Relaxed structures from a DFT study of Be on Ga's site next to Fe on Ga's site in Ga2O3 (C2/m); at a 4-fold site of Ga and a 6-fold site of Ga

They can include metastable forms, forms that only their symmetry keeps from distorting, and reference structures, such as a clean host or a free molecule. Many lattices were held, and may come from another functional. Learned potentials proposed many of the starting structures, and made any amorphous part.

A supercell with the defect (1 Be, 1 Fe, 30 Ga and 48 O atoms, charge +1, net moment 3 μB), relaxed in r2SCAN:
80
Lattice="-7.5171 -1.5199 5.6388 -6.1283 7.5996 -0.0022 -4.7395 -7.5996 -5.6432" pbc="T T T"
O -8.842 -3.035 -5.3
Ga -6.945 -6.077 -4.601
Ga -6.954 -3.046 -4.597
O -5.026 -6.063 -4.272
O -11.153 -1.508 -4.272
Ga -4.047 -4.547 -3.953
Ga -10.158 -3.027 -3.969
Ga -10.166 0.013 -3.983
O -7.302 -1.486 -3.453
O -7.301 -7.592 -3.426
O -7.314 -4.553 -3.426
O -9.703 -6.091 -2.174
O -9.674 -3.031 -2.192
O -3.587 -1.496 -2.209
O -9.661 0.014 -2.218
O -9.663 3.076 -2.205
Ga -6.797 -4.527 -1.663
Ga -12.945 -3.045 -1.683
Ga -6.825 -1.397 -1.673
Ga -12.901 0.043 -1.675
Ga -6.815 4.399 -1.627
O -11.96 -4.578 -1.358
O -5.855 -2.97 -1.381
O -11.958 -1.512 -1.363
O -5.903 0.165 -1.378
O -11.909 1.558 -1.377
O -5.883 2.858 -1.342
Be -6.684 1.514 -1.189
Ga -10.076 -7.629 -1.076
Ga -10.053 -4.547 -1.059
Ga -10.041 -1.497 -1.051
Ga -9.957 1.537 -1.06
Ga -3.939 -3.016 -1.041
Ga -3.978 0.022 -1.05
O -14.301 -3.041 -0.384
O -8.163 -1.513 -0.358
O -8.064 1.522 -0.359
O -8.17 4.551 -0.36
O -8.148 -4.617 -0.326
O -2.05 -0.009 -0.347
O -14.275 0.072 -0.347
O -4.106 -1.515 0.348
O -10.219 3.026 0.345
O -10.15 -6.074 0.41
O -10.202 -3.066 0.369
O -16.329 -1.483 0.352
O -10.221 0.016 0.353
O -4.092 1.514 0.371
Ga -8.314 -3.018 1.005
Ga -14.449 -1.552 0.989
Ga -8.32 0.013 1.044
Fe -14.461 1.487 1.033
Ga -8.314 3.027 1.037
Ga -8.332 6.087 1.037
O -12.617 1.506 1.327
O -12.553 -4.556 1.361
O -6.43 -3.056 1.369
O -12.569 -1.509 1.36
O -6.414 -0.005 1.405
O -6.407 3.048 1.41
Ga -11.556 3.031 1.633
Ga -11.565 -3.033 1.656
Ga -5.427 -1.531 1.663
Ga -11.553 -0.01 1.671
Ga -5.42 1.52 1.687
O -14.753 0.188 2.089
O -8.623 -4.702 2.154
O -8.687 -1.547 2.195
O -8.693 1.519 2.208
O -8.692 4.558 2.193
O -11.041 -0.002 3.422
O -11.138 2.985 3.414
O -11.083 6.049 3.441
Ga -8.242 -1.576 3.979
Ga -8.234 1.498 3.983
O -13.385 4.47 4.22
O -7.239 -0.036 4.279
Ga -11.481 1.48 4.596
Ga -11.465 4.515 4.569
O -9.569 1.521 5.291

A supercell with the defect (1 Be, 1 Fe, 30 Ga and 48 O atoms, charge +1, net moment 3 μB), relaxed in HSE06:
80
Lattice="-7.5171 -1.5199 5.6388 -6.1283 7.5996 -0.0022 -4.7395 -7.5996 -5.6432" pbc="T T T"
O -8.836 -3.031 -5.293
Ga -6.939 -6.078 -4.6
Ga -6.95 -3.05 -4.594
O -5.016 -6.062 -4.276
O -11.143 -1.504 -4.28
Ga -10.163 -3.026 -3.977
Ga -10.165 0.014 -3.984
Ga -4.053 -4.546 -3.947
O -7.276 -1.481 -3.457
O -7.274 -7.592 -3.427
O -7.291 -4.553 -3.425
O -9.728 -6.094 -2.169
O -9.701 -3.026 -2.197
O -3.613 -1.494 -2.21
O -9.684 0.02 -2.216
O -9.689 3.077 -2.2
Ga -6.793 -4.523 -1.66
Ga -12.932 -3.043 -1.685
Ga -6.822 -1.394 -1.674
Ga -12.892 0.046 -1.676
Ga -6.812 4.39 -1.626
O -11.963 -4.577 -1.352
O -5.862 -2.967 -1.379
O -11.963 -1.508 -1.359
O -5.908 0.164 -1.363
O -11.917 1.562 -1.377
O -5.885 2.857 -1.323
Ga -10.084 -7.638 -1.082
Ga -10.055 -4.541 -1.065
Ga -10.044 -1.492 -1.054
Ga -3.98 0.023 -1.053
Ga -9.963 1.541 -1.055
Be -6.676 1.513 -1.147
Ga -3.943 -3.013 -1.039
O -14.3 -3.043 -0.402
O -8.167 -1.511 -0.369
O -2.05 -0.012 -0.357
O -14.276 0.073 -0.358
O -8.172 4.547 -0.369
O -8.154 -4.612 -0.338
O -8.068 1.523 -0.349
O -10.146 -6.07 0.425
O -10.202 -3.064 0.377
O -16.322 -1.479 0.36
O -4.104 -1.517 0.357
O -10.219 0.018 0.365
O -4.087 1.512 0.381
O -10.218 3.026 0.359
Ga -8.312 -3.016 0.995
Ga -14.439 -1.571 0.959
Fe -14.464 1.486 1.026
Ga -8.311 3.026 1.045
Ga -8.326 6.088 1.034
Ga -8.32 0.014 1.054
O -12.616 1.504 1.319
O -12.547 -4.556 1.358
O -6.429 -3.058 1.363
O -12.568 -1.509 1.356
O -6.408 -0.004 1.402
O -6.398 3.046 1.411
Ga -11.568 3.028 1.629
Ga -11.569 -3.033 1.654
Ga -5.436 -1.533 1.656
Ga -11.563 -0.008 1.667
Ga -5.42 1.518 1.69
O -14.745 0.216 2.064
O -8.607 -4.714 2.15
O -8.666 -1.552 2.194
O -8.667 1.518 2.218
O -8.662 4.561 2.193
O -11.066 -0.004 3.418
O -11.162 2.979 3.409
O -11.111 6.042 3.436
Ga -8.238 -1.582 3.978
Ga -8.225 1.497 3.991
O -13.393 4.463 4.219
O -7.246 -0.041 4.283
Ga -11.482 1.475 4.593
Ga -11.471 4.504 4.558
O -9.569 1.518 5.285

A supercell with the defect (1 Be, 1 Fe, 30 Ga and 48 O atoms, charge +1, net moment 3 μB), relaxed in PBEsol:
80
Lattice="-7.5171 -1.5199 5.6388 -6.1283 7.5996 -0.0022 -4.7395 -7.5996 -5.6432" pbc="T T T"
O -8.842 -3.035 -5.301
Ga -6.944 -6.077 -4.598
Ga -6.952 -3.046 -4.595
O -5.024 -6.063 -4.27
O -11.151 -1.509 -4.272
Ga -4.044 -4.548 -3.953
Ga -10.157 -3.028 -3.968
Ga -10.169 0.012 -3.98
O -7.305 -1.486 -3.454
O -7.305 -7.592 -3.425
O -7.32 -4.553 -3.425
O -9.698 -6.091 -2.175
O -9.671 -3.033 -2.191
O -3.581 -1.498 -2.208
O -9.657 0.013 -2.217
O -9.657 3.075 -2.205
Ga -6.8 -4.528 -1.662
Ga -12.943 -3.045 -1.684
Ga -6.824 -1.401 -1.675
Ga -12.905 0.043 -1.672
Ga -6.815 4.403 -1.626
O -11.962 -4.578 -1.359
O -5.859 -2.973 -1.381
O -11.961 -1.511 -1.363
O -5.904 0.161 -1.384
O -11.914 1.557 -1.373
O -5.884 2.862 -1.349
Be -6.693 1.514 -1.212
Ga -10.076 -7.626 -1.073
Ga -10.055 -4.551 -1.059
Ga -10.044 -1.498 -1.054
Ga -3.981 0.022 -1.054
Ga -9.96 1.536 -1.062
Ga -3.942 -3.017 -1.042
O -14.3 -3.042 -0.385
O -8.163 -1.513 -0.359
O -8.068 1.522 -0.36
O -8.171 4.55 -0.36
O -8.148 -4.621 -0.322
O -2.05 -0.009 -0.347
O -14.276 0.07 -0.342
O -4.107 -1.515 0.349
O -10.22 3.028 0.344
O -10.146 -6.077 0.413
O -10.203 -3.067 0.371
O -16.33 -1.483 0.355
O -10.222 0.016 0.352
O -4.093 1.514 0.368
Ga -8.313 -3.017 1.007
Ga -14.445 -1.552 0.986
Ga -8.32 0.014 1.046
Fe -14.457 1.491 1.035
Ga -8.313 3.026 1.038
Ga -8.332 6.088 1.04
O -12.615 1.507 1.328
O -12.55 -4.558 1.361
O -6.428 -3.055 1.37
O -12.564 -1.509 1.36
O -6.413 -0.005 1.403
O -6.404 3.048 1.405
Ga -11.557 3.031 1.633
Ga -11.566 -3.035 1.659
Ga -5.428 -1.529 1.666
Ga -11.554 -0.008 1.671
Ga -5.421 1.519 1.686
O -14.738 0.193 2.096
O -8.621 -4.704 2.153
O -8.693 -1.546 2.195
O -8.698 1.519 2.208
O -8.696 4.558 2.192
O -11.035 -0.002 3.421
O -11.132 2.987 3.413
O -11.079 6.052 3.443
Ga -8.242 -1.574 3.978
Ga -8.233 1.498 3.983
O -13.388 4.472 4.22
O -7.242 -0.035 4.279
Ga -11.481 1.481 4.592
Ga -11.466 4.516 4.566
O -9.569 1.521 5.292

A supercell with the defect (1 Be, 1 Fe, 30 Ga and 48 O atoms, charge +1, net moment 3 μB), relaxed in RPBE:
80
Lattice="-7.5171 -1.5199 5.6388 -6.1283 7.5996 -0.0022 -4.7395 -7.5996 -5.6432" pbc="T T T"
O -8.856 -3.037 -5.313
Ga -6.959 -6.079 -4.589
Ga -6.964 -3.046 -4.589
O -5.039 -6.067 -4.257
O -11.164 -1.513 -4.256
Ga -4.05 -4.55 -3.954
Ga -10.15 -3.027 -3.962
Ga -10.168 0.008 -3.981
O -7.361 -7.594 -3.411
O -7.37 -4.554 -3.417
O -7.357 -1.487 -3.446
O -9.649 -6.091 -2.18
O -9.619 -3.034 -2.195
O -3.526 -1.499 -2.216
O -9.603 0.01 -2.231
O -9.609 3.078 -2.219
Ga -6.806 -4.527 -1.663
Ga -12.951 -3.048 -1.687
Ga -6.829 -1.394 -1.678
Ga -12.912 0.042 -1.668
Ga -6.815 4.405 -1.62
O -11.955 -4.581 -1.37
O -5.852 -2.969 -1.397
O -11.954 -1.514 -1.375
O -5.9 0.174 -1.416
O -11.904 1.557 -1.386
O -5.876 2.859 -1.368
Be -6.698 1.52 -1.262
Ga -10.069 -7.623 -1.077
Ga -10.043 -4.552 -1.065
Ga -3.934 -3.018 -1.053
Ga -10.035 -1.499 -1.062
Ga -3.976 0.022 -1.064
Ga -9.942 1.535 -1.08
O -14.29 -3.042 -0.37
O -8.047 1.525 -0.379
O -8.139 -4.623 -0.305
O -8.151 -1.513 -0.348
O -2.043 -0.009 -0.332
O -14.266 0.064 -0.314
O -8.162 4.555 -0.347
O -16.339 -1.484 0.347
O -4.121 -1.512 0.333
O -10.228 0.019 0.335
O -10.227 3.027 0.325
O -10.158 -6.086 0.407
O -10.211 -3.068 0.358
O -4.104 1.513 0.358
Ga -8.319 -3.019 1.018
Ga -14.454 -1.547 1.009
Ga -8.323 0.015 1.041
Ga -8.318 3.026 1.034
Fe -14.468 1.484 1.064
Ga -8.347 6.087 1.052
O -12.561 -4.556 1.372
O -6.43 -3.055 1.384
O -12.567 -1.509 1.373
O -6.419 -0.005 1.413
O -12.62 1.508 1.357
O -6.413 3.05 1.422
Ga -11.541 3.033 1.636
Ga -11.559 -3.036 1.66
Ga -5.421 -1.528 1.671
Ga -11.54 -0.009 1.675
Ga -5.418 1.52 1.687
O -8.667 -4.695 2.168
O -8.738 -1.544 2.198
O -14.77 0.189 2.157
O -8.742 1.52 2.202
O -8.751 4.553 2.198
O -10.982 -0.002 3.417
O -11.078 2.991 3.409
O -11.028 6.057 3.44
Ga -8.252 -1.573 3.976
Ga -8.244 1.498 3.973
O -13.377 4.477 4.21
O -7.237 -0.033 4.269
Ga -11.474 1.484 4.585
Ga -11.454 4.522 4.563
O -9.56 1.522 5.302
